trigonal RhAg2Br6 (space group P-31m), neutral interstitial O atom, 27-atom cell / HSE06+D3(BJ) / DOS within ~0.4 eV of EF: 0.601 states/eV per atom
ScHfPt (space group Pnma) / r2SCAN+rVV10 / DOS within ~0.4 eV of EF: 0.628 states/eV per atom